DFT results

| formula | space group | system | functional | remark | defect formation enthalpy ΔHf [eV] |
|---|---|---|---|---|---|
| InFrO2 | I-42d | neutral V_In, 32-atom cell, from the pure elements | SOGGA | doubtful: it includes the strain energy of another functional's geometry | 8.0 |
| KICl2 | R-3m | neutral I-on-Cl antisite, 28-atom cell, from the pure elements | r2SCAN+rVV10 | doubtful: it includes the strain energy of another functional's geometry | 0.4 |
| SnVW2S8 | Imm2 | neutral vanadium-on-tungsten antisite defect, 24-atom cell, from the pure elements | r2SCAN | doubtful: it includes the strain energy of another functional's geometry | -0.3 |
| Cd7HgS7Se | Cm | neutral Cd vacancy (site 2 of 5), 32-atom cell, from the pure elements | HSE06 | doubtful: it includes the strain energy of another functional's geometry | 5.0 |
| SnInLa14 | P4/mmm | neutral In_i, 32-atom cell, from the pure elements | PET-MAD-S 1.6 (machine-learned potential) | - | -0.7 |
| perovskite potassium vanadium trifluoride | Pm-3m | neutral v_F, 40-atom cell, from the pure elements | PBEsol | not the ground state | 5.8 |
| ordered GaP0.125As0.875 | Pmm2 | neutral As_Ga (site 5 of 5), 32-atom cell, from the pure elements | PBEsol | - | 2.1 |
| Bi2Sb2Se3Te3 | C2/m | neutral Sb vacancy, 30-atom cell, from the pure elements | rVV10 | doubtful | 2.3 |
| Au5SiSb | P4/mmm | neutral Au_Si, 28-atom cell, from the pure elements | r2SCAN-L | doubtful: it includes the strain energy of another functional's geometry | 0.3 |
| ZrHfCGe | P-6m2 | neutral Zr_Hf, 32-atom cell, from the pure elements | PET-MAD-S 1.6 (machine-learned potential) | - | -0.1 |
| ordered CrS1.5Se0.5 | P3m1 | neutral Se_Cr (next to 3 S and 3 Se), 24-atom cell, from the pure elements | LAK | doubtful: it includes the strain energy of another functional's geometry | 4.2 |
| InSc2Y3N6 | P2/m | neutral In_Sc, 24-atom cell, from the pure elements | HSE06 | - | 4.5 |
| beryllium monoxide (BeO) | Pm-3n | neutral O_i, 48-atom cell, O-rich | PBEsol+D3(BJ) | doubtful: it includes the strain energy of another functional's geometry | 1.6 |
| NbW3S7Te | P3m1 | neutral Nb interstitial, 36-atom cell, from the pure elements | HSE06+D3(BJ) | doubtful: it includes the strain energy of another functional's geometry | 2.4 |
| TiCuAl | I4mm | neutral Cu vacancy, 27-atom cell, from the pure elements | SG4 | - | 1.3 |
| W3Ta3B4 | C2 | neutral V_B (site 2 of 3), 30-atom cell, from the pure elements | SOGGA11 | doubtful: it includes the strain energy of another functional's geometry | 1.6 |
| Ru2BaBP | I4mm | neutral B_i, 25-atom cell, from the pure elements | N12 | doubtful: it includes the strain energy of another functional's geometry | 1.7 |
| Ga2B5N6As | Cm | neutral V_N (site 4 of 6), 42-atom cell, from the pure elements | HSE06 | doubtful: it includes the strain energy of another functional's geometry | 2.9 |
| TiMoAl4 | I-4m2 | neutral Al vacancy (next to 8 Al and 4 Mo), 48-atom cell, from the pure elements | PET-OMat-S (machine-learned potential) | - | 1.2 |
| Sc5Ge2Te2 | Cmce | neutral V_Te, 36-atom cell, from the pure elements | LDA | doubtful: it includes the strain energy of another functional's geometry | 4.4 |
| ordered Cd0.5Zn0.5Se0.875Te0.125 | P3m1 | neutral V_Se (site 6 of 7), 48-atom cell, from the pure elements | HSE06 | doubtful: it includes the strain energy of another functional's geometry | 3.7 |
| LiZn2GaO4 | I-42m | neutral Zn vacancy, 32-atom cell, from the pure elements | HSE06 | doubtful: it includes the strain energy of another functional's geometry | 6.7 |
| Zn4PdPt3Ba2 | P-4m2 | neutral V_Zn (site 3 of 3), 30-atom cell, from the pure elements | r2SCAN+D3(BJ)-ATM | - | 1.2 |
| AgPd4La2Sb3 | P-4m2 | neutral V_Sb (4-fold site), 30-atom cell, from the pure elements | HSE06 | doubtful: it includes the strain energy of another functional's geometry | 3.3 |